Simulation summary

Task: estimate the r²SCAN+rVV10 result for monoclinic Rb₃K₂BaBr₆ (space group C2/m).
Answer: absorption cross section per particle volume (C_abs/V) for a small sphere immersed in water, 400 to 700 nm 2.0 μm²/μm³ and absorption cross section per particle volume (C_abs/V) for a small sphere immersed in water, 700 to 1350 nm 11 μm²/μm³